{"formula": "BaThCuZnSi2", "sg": "P3m1", "case": "temperature: 1200", "xc": "PET-OMat", "difference between the largest and the smallest expansion along the cell's axes, from 300 K to 1200 K, in dynamics under a universal potential [10⁻⁶/K]": 2.4}
{"formula": "Pt₉Sc₈Ca₂", "sg": "R3̄m, #166", "case": "temperature: 1200", "xc": "PET-MAD", "difference between the largest and the smallest expansion along the cell's axes, from 300 K to 1200 K, in dynamics under a universal potential [10⁻⁶/K]": 0.2}